We ran DFT-r2SCAN on O diffusion along the coincidence interface of Cu(111) with O-terminated α-quartz SiO2(0001) (4:1 heterointerface supercell, azimuthal angle 0°, misfit strain of 2.8% and 2.8% accommodated in SiO2) (remark: this method missed its lab check; an idealized interface; may depend on the cell's width) and found that its diffusion barrier of interstitial O along [1-21] is 1.09 eV.

When O diffusion along the coincidence interface of Mo(110) with Si-terminated 3C-SiC(111) (matched at 6:5 surface cells, rotated by 19.5°, SiC strained by 2.3% and 0.2%) is calculated with RPBE (remark: the same calculation in r2SCAN missed its lab check; an idealized interface), the diffusion barrier of interstitial O along [-111] is 1.50 eV and the diffusion barrier of interstitial O along [1-12] is 1.62 eV.